First-principles data

| Formula | Symmetry | Case | Functional | Remark | Result |
|---|---|---|---|---|---|
| GaFe5V4 | No. 123 | - | LDA | - | theoretical band gap 0.00 eV |
| PtCoZr4(100) slab | No. 97 | thickness t = 9.7 Å | PBEsol | - | electron work function 3.08 eV |
| Ni3Pt2(110) slab | No. 139 | thickness t = 3.8 Å | PET-OMat-S (machine-learned potential) | - | surface energy per unit area 2.06 J m-2 |
| BiSn4Te5(110) slab | No. 87 | thickness t = 21.1 Å | r2SCAN+SOC | doubtful: it includes the strain energy of another functional's geometry | surface energy per unit area 0.24 J m-2 |